Calculated properties

[r2SCAN+rVV10] calcioaravaipaite (Ca2PbAlF9), at 300 K: cubic force at classical thermal amplitudes (% of harmonic) = 17, four-phonon share of heat-carrying phonon scattering in per cent = 11, 100 × κ_C/(κ_P + κ_C) = 37
[r2SCAN] Ca2HfS4 (space group Cmmm), at 600 K: cubic force at classical thermal amplitudes (% of harmonic) = 27, four-phonon share of heat-carrying phonon scattering in per cent = 10, 100 × κ_C/(κ_P + κ_C) = 9
[r2SCAN] BaPtRuO6 (space group P312), at 300 K: cubic force at classical thermal amplitudes (% of harmonic) = 16, four-phonon share of heat-carrying phonon scattering in per cent = 8, 100 × κ_C/(κ_P + κ_C) = 4
[r2SCAN+rVV10] SnP2S6 (space group R3), at 600 K: cubic force at classical thermal amplitudes (% of harmonic) = 22, four-phonon share of heat-carrying phonon scattering in per cent = 13, 100 × κ_C/(κ_P + κ_C) = 5